Calculated properties

1. H-transfer step from adsorbed HCOO to the Ru(10-11) surface, HCOO* → CO2* + H*: r2SCAN+rVV10//rev-vdW-DF2 (remark: the same calculation in rev-vdW-DF2 missed its lab check) activation energy (Ea) relative to the adsorbed reactant state 0.49 eV
2. H-transfer step from adsorbed CH3CH2CH to the Mo(110) surface, CH3CH2CH* → CH3CH2C* + H*: r2SCAN+rVV10//rev-vdW-DF2 (remark: the same calculation in rev-vdW-DF2 missed its lab check) activation energy (Ea) relative to the adsorbed reactant state 0.16 eV